Crystal; Symmetry; Case; Theory; Remark; Result
SrCa2F6; I4/mmm; -; PET-MAD-S 1.6 (machine-learned potential); -; bulk modulus K 81 GPa
NTaV; P4/nmm; neutral vacant tantalum site, 24-atom cell; PBEsol; -; average DOS within approximately ±0.4 eV of the Fermi level 0.555 states/eV per atom
PtS3SeSn; Pm; sheet, 2 layers; HSE06@PBE; -; computed E_g (direct) 1.840 eV
211 MAX phase AlCV2; -; -; WC; -; average DOS within approximately ±0.4 eV of the Fermi level 0.560 states/eV per atom
CN2Ti3; P-3m1; boron atom occupying a nitrogen lattice site, 12.5% B; r2SCAN; -; average DOS within approximately ±0.4 eV of the Fermi level 0.300 states/eV per atom
Al7Co; P2/m; -; PET-OMat-S (machine-learned potential); -; "Hill shear modulus 24.63 GPa; VRH Young's modulus 67.81 GPa; ν (Hill average) 0.377; speed of sound (longitudinal, polycrystalline) 6.057 km s⁻¹; S-wave velocity of the polycrystalline material 2.693 km s⁻¹; Θ_D (elastic) 365.6 K"
WMo2; -; (010) film, about 9 Å thick ({110} on the underlying cubic axes), with Re for the outermost Mo; vdW-DF; -; average DOS within approximately ±0.2 eV of the Fermi level 0.977 states/eV per atom
Ba2Pt3Sb3Sr; R32; (10-10) slab, 9.1 Å film; r2SCAN; doubtful: it includes the strain energy of another functional's geometry; γ_surf 0.72 J/m^2
CNZr2; P4/mmm; neutral nitrogen-on-carbon antisite defect, 32-atom cell, from the pure elements; r2SCAN; -; formation energy E_f -1.64 eV
Al4P3Sb; Cm; neutral phosphorus-on-aluminum antisite defect (site 4 of 4), 32-atom cell, from the pure elements; LDA; doubtful: it includes the strain energy of another functional's geometry; formation energy E_f 2.87 eV
SnSi3Ge4; Amm2; Bi substituting for Ge (next to 4 Si), under -2.4% of biaxial strain in the (010) plane ({110} on the underlying cubic axes), 12.5% Bi; PBE; -; "a 3.969 Å; lattice constant b 8.575 Å; c lattice constant 11.26 Å; average bond length at the dopant site (4 nearest neighbors) 2.704 Å; ΔV/V (per-atom volumes) 4.144 %"
GeHfO8SiZr; I-4; -; PBE; -; conduction-band effective mass 1.56 m₀